Calculated properties

At the PBEsol level, Si: silicon with 2 C added and 4 Si removed, in charge state −2, structure eb6c18 shows an energy from the start of -0.12 eV.
At the PBEsol level, Ru: the Ru(0001) surface with 1 C, 1 Ru and 3 H added, structure 9cf69e shows an energy from the start of -0.03 eV.